DFT-r2SCAN run on Sr₄As₂O (space group I4/mmm, #139) finished: bulk modulus B = 51 GPa
DFT-r2SCAN run on PdCd₁₆Te₁₆ (space group R3m, #160) finished: V/N = 34.4 Å³/atom
the study of a defect (r2SCAN, against HSE06's band edges, with one trapped carrier's self-interaction removed) run on ZrPtBa₃Se₂S₄ (space group P2₁/c, #14), K_Ba finished: defect formation energy for a midgap Fermi level, minimized over the allowed atomic chemical potentials = 0.08 eV
DFT-r2SCAN run on Bi₆Rh₂Ni (space group Cm, #8) finished: V/N = 25.5 Å³/atom
DFT-r2SCAN run on Ga₃Hf₁₀C₆ (space group Pm, #6) finished: ΔH_f = -0.81 eV per atom
DFT-r2SCAN run on NaLa6O9 (space group R-3m) finished: shear modulus G = 30 GPa, Young's modulus of elasticity = 81 GPa
DFT-r2SCAN run on half-Heusler SnRhNb finished: mass per unit volume = 8.91 g/cm³, decomposition energy (negative if stable) = -171 meV per atom, atomisation energy per atom = 5.62 eV per atom [experiment: density 9.06 g/cm³ (AgAsMg type, powder, X-ray density)]
DFT-r2SCAN run on Hf₈SrC₂N₈ (space group P2/c, #13) finished: ΔH_f = -1.73 eV per atom
DFT-r2SCAN run on Cu₇V₁₀Mg (space group C2/m, #12) finished: highest magnetic moment on any atom = 1.59 Bohr magnetons, magnetization = 0.01 T, abs((N_↑ − N_↓)/(N_↑ + N_↓)) at E_F = 0.00 %
r2SCAN+rVV10 run on Sr₃TeSe₂ (space group P-3m1, #164) finished: V/N = 32.5 Å³/atom
DFT-r2SCAN run on CuAg₂SeBr₂ (space group Imm2, #44) finished: shear modulus G = 6 GPa, Young's modulus of elasticity = 16 GPa
DFT-r2SCAN run on SnSc₁₇Se₁₈S₁₈ (space group P-1, #2) finished: mass per unit volume = 4.09 g/cm³, decomposition energy (negative if stable) = 84 meV per atom, atomisation energy per atom = 4.77 eV per atom
DFT-HSE06 run on SrBaNa₂K₂O₄ (space group P-3m1, #164) finished: theoretical smallest valence-to-conduction band separation at the same k-point = 2.85 eV, theoretical fundamental gap including spin–orbit effects = 2.78 eV
DFT-r2SCAN run on Cu₂₄AsSe₆S₅ (space group P1, #1) finished: mass per unit volume = 6.45 g/cm³, decomposition energy (negative if stable) = 39 meV per atom, atomisation energy per atom = 3.64 eV per atom, density of states at the Fermi energy = 0.17 per eV per atom
DFT-r2SCAN run on MgBe₂P₂O₈ (space group C2/c, #15), gap: HSE06, wavelength: 589, thickness: 500 finished: theoretical Kane energy parameter of the lowest vertical band-to-band transition = 0.00 eV
DFT-r2SCAN run on CuNd₃O₆ (space group P2/m, #10), (110)-oriented surface (remark: 4f levels left out) finished: VBM depth below vacuum = 5.69 eV
DFT-r2SCAN run on Ag2ScS2Cl (space group P-3m1), (01-12) surface (remark: perhaps lowered by a distortion) finished: specific surface energy = 0.28 J/m2
DFT-r2SCAN run on Mg2RhV3O8 (space group R-3m) finished: mass per unit volume = 4.78 g/cm³, decomposition energy (negative if stable) = 140 meV per atom, atomisation energy per atom = 5.70 eV per atom
r2SCAN0 run on CaCsIBr₂ (space group I4/mcm, #140) finished: V/N = 39.5 Å³/atom
DFT-r2SCAN run on Mg₂₆O₂₅ (space group Pmmm, #47) finished: shear modulus G = 48 GPa, Young's modulus of elasticity = 116 GPa
DFT-HSE06 run on WTl₂O₆ (space group P-1, #2) finished: ΔH_f = -1.26 eV per atom
DFT-r2SCAN run on Hg5Ga2Se8 (space group I-4m2), (112) surface (remark: perhaps lowered by a distortion) finished: specific surface energy = 0.23 J/m2
PBE0 run on TcLi₄₇O₂₃N (space group Pm, #6) finished: mass per unit volume = 2.35 g/cm³, decomposition energy (negative if stable) = 172 meV per atom
DFT-r2SCAN run on lanthanum vanadate (LaVO₄) (space group P2₁/c, #14), (110)-oriented surface finished: specific surface energy = 0.53 J/m2
r2SCAN+rVV10 run on GdCe₃SrRb₇S₁₂ (space group P2, #3) finished: ΔH_f = -1.92 eV per atom
DFT-r2SCAN run on RbSc4As3Te2 (space group R-3m) finished: shear modulus G = 37 GPa, Young's modulus of elasticity = 92 GPa
DFT-r2SCAN run on Ca6NiCu5As6 (space group P-62m), (11-22) surface, no spin finished: specific surface energy = 0.97 J/m2
DFT-PBEsol run on Zr3Os3BP2 (space group P-62m), (11-21) surface finished: specific surface energy = 2.02 J/m2
DFT-r2SCAN run on Nb2Al (space group P42/mnm) finished: net magnetic moment μ = 0.00 Bohr magnetons per atom
r2SCAN+rVV10 run on ZnHg₂BaTe₄ (space group I-42m, #121) finished: net magnetic moment μ = 0.00 Bohr magnetons per atom
DFT-r2SCAN run on MgTi2N3 (space group P63/mcm) finished: shear modulus G = 150 GPa, Young's modulus of elasticity = 372 GPa
DFT-r2SCAN run on Zn2GeSiN4 (space group I-4) finished: theoretical energy gap = 2.98 eV